Simulation summary

Within r2SCAN, Zn2NI in Pnma is found to have an average volume per atom of 19.8 Å^3/atom.
BaSn₂Br₆ in P3̄1m, trigonal was studied in HSEsol, where its average volume per atom equals 37.6 Å^3/atom.
Within HSE06, Cu2ZnB2S5 in C2 is found to have an average volume per atom of 17.2 Å^3/atom.
Within r²SCAN+U, Sr₂MnRuO₆ in P4/mcc, tetragonal is found to have an average volume per atom of 12.0 Å^3/atom.
Fe₇Sb in Im3̄m, cubic was studied in r2SCAN, where its average volume per atom equals 12.9 Å^3/atom.
BaAl2H8 in R-3m was studied in r2SCAN, where its average volume per atom equals 13.2 Å^3/atom.
TlCuFe₂S₄ in P4₁22, tetragonal was studied in r²SCAN+rVV10, where its average volume per atom equals 22.8 Å^3/atom.
Within r²SCAN+rVV10, InAlSe₃ in R3m, rhombohedral is found to have an average volume per atom of 25.3 Å^3/atom.
Within PBE, TlBiSe₂ in R3̄m, rhombohedral is found to have an average volume per atom of 30.8 Å^3/atom.
Within r2SCAN, RbC2O4F in P4/mbm is found to have an average volume per atom of 17.4 Å^3/atom.
Cs₃AuTe in Cmc2₁, orthorhombic was studied in PBE, where its average volume per atom equals 56.3 Å^3/atom.
Mg₃N₂ in P4̄m2, tetragonal was studied in r2SCAN, where its average volume per atom equals 13.1 Å^3/atom.
U(BH₄)₄ in I422, tetragonal was studied in r²SCAN+rVV10, where its average volume per atom equals 6.9 Å^3/atom.
Within r2SCAN, BAsS₃ in P2₁3, cubic is found to have an average volume per atom of 30.7 Å^3/atom.
La₂TaSbO₈ in Cm, monoclinic was studied in HSE06, where its average volume per atom equals 13.6 Å^3/atom.
Within PBE, KNd₂CuSe₄ in Cmcm, orthorhombic is found to have an average volume per atom of 28.0 Å^3/atom.